{"formula": "MgCdSe2", "sg": "P3m1", "case": "P_Se defect (next to 1 Cd and 3 Mg), 12.5% P", "xc": "DFT (PBE)", "remark": "doubtful: the moment doesn't fit the electron count, so bands are partly filled on this k-mesh", "net spin magnetization integrated over the cell [Bohr magnetons]": 0.809, "largest atomic spin magnetic moment [Bohr magnetons]": 0.179}
{"formula": "Mg6ZnO7", "sg": "R-3m", "case": "N substituting for O (site 3 of 4), 14.3% N", "xc": "revTPSS", "remark": "doubtful", "net spin magnetization integrated over the cell [Bohr magnetons]": 0.235, "largest atomic spin magnetic moment [Bohr magnetons]": 0.168}
{"formula": "willemite-II Si3N4", "sg": "I-43d", "case": "Al_Si defect, 1 in 12", "xc": "PW91", "remark": "doubtful: a missing or small moment may come from starting with too little spin, or none", "net spin magnetization integrated over the cell [Bohr magnetons]": 0.000, "largest atomic spin magnetic moment [Bohr magnetons]": 0.000}
{"formula": "kesterite Cu2ZnGeSe4", "case": "Mn_Cu defect (site 1 of 2), 10% Mn", "xc": "PBEsol+U", "remark": "doubtful: the moment doesn't fit the electron count, so bands are partly filled on this k-mesh", "net spin magnetization integrated over the cell [Bohr magnetons]": 4.372, "largest atomic spin magnetic moment [Bohr magnetons]": 4.326}
{"formula": "Mo4SSe7", "sg": "P3m1", "case": "Al_Mo defect (site 2 of 4), 1 in 12", "xc": "DFT-LDA", "remark": "doubtful: the moment doesn't fit the electron count, so bands are partly filled on this k-mesh", "net spin magnetization integrated over the cell [Bohr magnetons]": 0.836, "largest atomic spin magnetic moment [Bohr magnetons]": 0.253}
{"formula": "BaMg2Bi2", "sg": "P-3m1", "case": "In_Mg defect, under +1.5% of biaxial strain in the (0001) plane, 16.7% In", "xc": "DFT (PBE)", "remark": "doubtful", "net spin magnetization integrated over the cell [Bohr magnetons]": 0.159, "largest atomic spin magnetic moment [Bohr magnetons]": 0.017}
{"formula": "GeSi2N4", "sg": "Pm", "case": "neutral N vacancy (site 1 of 8), 28-atom cell", "xc": "SCAN", "net spin magnetization integrated over the cell [Bohr magnetons]": 0.958, "largest atomic spin magnetic moment [Bohr magnetons]": 0.156}
{"formula": "alpha-CdSO4", "case": "Ga_Cd defect, 1 in 4", "xc": "DFT (PBE)", "remark": "doubtful", "net spin magnetization integrated over the cell [Bohr magnetons]": 0.500, "largest atomic spin magnetic moment [Bohr magnetons]": 0.241}
{"formula": "Ga3AlN4", "sg": "Cmmm", "case": "C_N defect (next to 1 Al and 5 Ga), 6.25% C", "xc": "DFT (PBE)", "remark": "doubtful", "net spin magnetization integrated over the cell [Bohr magnetons]": 0.442, "largest atomic spin magnetic moment [Bohr magnetons]": 0.063}
{"formula": "cristobalite-like BPO4", "case": "V_B^{×} defect, 30-atom cell", "xc": "DFT (PBEsol)", "net spin magnetization integrated over the cell [Bohr magnetons]": 3, "largest atomic spin magnetic moment [Bohr magnetons]": 0.499}
{"formula": "LiCuPO4", "sg": "P-1", "case": "F_O defect (site 3 of 8), 1 in 16", "xc": "PBEsol+D3", "net spin magnetization integrated over the cell [Bohr magnetons]": 1.074, "largest atomic spin magnetic moment [Bohr magnetons]": 0.556}
{"formula": "NaYbS2", "sg": "R-3m", "case": "V_Yb^{×} defect, 28-atom cell", "xc": "r2SCAN+rVV10", "remark": "4f moments left out", "net spin magnetization integrated over the cell [Bohr magnetons]": 2.997, "largest atomic spin magnetic moment [Bohr magnetons]": 0.263}
{"formula": "BAs", "case": "C_As defect in a sheet, 1 in 16", "xc": "r2SCAN meta-GGA", "remark": "doubtful", "net spin magnetization integrated over the cell [Bohr magnetons]": 1}
{"formula": "MgCdZnO3", "sg": "Cm", "case": "Fe_Zn defect, 1 in 6", "xc": "DFT (PBEsol)", "remark": "doubtful: the moment doesn't fit the electron count, so bands are partly filled on this k-mesh", "net spin magnetization integrated over the cell [Bohr magnetons]": 4.801, "largest atomic spin magnetic moment [Bohr magnetons]": 3.776}
{"formula": "KNa2AsO4", "sg": "I-42m", "case": "Si_As defect, 1 in 4", "xc": "SCAN", "net spin magnetization integrated over the cell [Bohr magnetons]": 1, "largest atomic spin magnetic moment [Bohr magnetons]": 0.215}
{"formula": "Mg2GeSiN4", "sg": "Pc", "case": "V_N^{×} defect (site 3 of 4), 32-atom cell", "xc": "revTPSS", "net spin magnetization integrated over the cell [Bohr magnetons]": 1, "largest atomic spin magnetic moment [Bohr magnetons]": 0.145}